DFT results

compound	space group	method	result
Sc2InN	R-3m	r2SCAN meta-GGA	bulk modulus B 108 GPa
LaRhGeN	No. 129	r2SCAN meta-GGA	resistivity–mean free path product along the worst axis 20.2 ×10⁻¹⁶ Ω m²
Sr2MnSbO6	No. 87	r²SCAN+U	bulk modulus divided by modulus of rigidity 1.92; longitudinal sound velocity 6.53 km/s; shear wave velocity 3.62 km/s; average elastic wave velocity v_m 4.03 km/s; Debye temperature 518 K; amorphous limit of the lattice thermal conductivity 1.4 W/m·K
Ba4CuIr2O9	No. 1	r²SCAN+U	per-atom electron population of the occupied O(2p) states 5.1; occupied O 2p band center relative to the valence band maximum -3.55 eV